Crystal	System	Theory	Remark	Adsorption energy relative to that on the clean surface (positive = destabilized) [eV]
MoO2(acac)2 adsorbed on Mo(321) precovered with 5.4 CO per nm²	1.67 nm² cell, acac: acetylacetonate	r2SCAN+rVV10//rev-vdW-DF2	the same calculation in rev-vdW-DF2 missed its lab check on clean surfaces; an adsorbed state may be short-lived	2.55
CH2 adsorbed on Ru(0001) precovered with 1.3 dmbd per nm²	1.59 nm² cell, dmbd: 2,3-dimethylbutadiene	rev-vdW-DF2	this method missed its lab check on clean surfaces; the clean surface's cell may differ in width	0.04
CH₂CHCH₂-precovered Ir(111) (2.9 CH₂CHCH₂ per nm²) with adsorbed H₂O₂	1.03 nm² surface supercell	RPBE//rev-vdW-DF2	the same calculation in rev-vdW-DF2 missed its lab check on clean surfaces; it binds differently on the clean surface	0.17